Computed values

At the rev-vdW-DF2 level, RbAlPH in P6_3mc (remark: without LO-TO splitting) shows a highest zone-center phonon of 1656 cm⁻¹.
According to GGA-PBEsol, LaTaN2O in Fmm2 has an electron effective mass of 0.36 electron masses.
According to GGA-PBEsol, WCo2Ni in P4/mmm has a formation energy of -0.07 eV per atom.
According to GGA-PBEsol, calcium indate in Fd-3m (remark: without LO-TO splitting) has a highest zone-center phonon of 581 cm⁻¹.
At the MS-PBEl level, RbLi2BiBr3Cl3 in P1 (-1% biaxial strain in the (100) plane) shows a calculated smallest direct gap of 3.936 eV.
According to GGA-PBEsol, Rb2Li2ThO4 in C2/m (+2.25% biaxial strain in the (010) plane) has a volume of 16.5 Å³ per atom.
At the r²SCAN level, CuGa3As2Se2 in P-4m2 (remark: without LO-TO splitting) shows a highest zone-center phonon of 277 cm⁻¹.
According to GW (G0W0@r2SCAN), C40 CrSi2 in P6222 has a calculated band gap of 0.53 eV. In experiments on it, the band gap is 0.3 eV (approximate).
According to HSE, SrMg3SnN4 in Cm (+0.75% biaxial strain in the (001) plane) has a longest distance from Sr to its first shell of neighbours of 2.730 Å and a strain normal to the (001) plane of -0.770 %.
According to GGA-PBEsol, KNa2PO3S in Cm (-1.5% biaxial strain in the (001) plane) (remark: without LO-TO splitting) has a highest zone-center phonon of 1031 cm⁻¹.
At the r2SCAN+SOC level, AgGa4AlS8 in P-42m shows a formation energy of -0.85 eV per atom.
At the r2SCAN+D3(BJ) level, PtNO2F6 in Cmmm (at 1.5 GPa) shows a volume of 12.0 Å³ per atom.
At the SCAN level, RbY2TlS4 in P-6m2 shows a calculated band gap of 2.42 eV.
At the DD-r2SCANH level, Zn5Se4Te in Imm2 shows a calculated band gap of 2.39 eV.
At the PET-MAD-S 1.6 (machine-learned potential) level, Ta2TiAlN2 in P4/nmm shows a volume of 12.2 Å³ per atom.
According to r²SCAN, ZrPd2O6 in P-31m has a hole mass (harmonic mean over directions) of 1.436 m_e.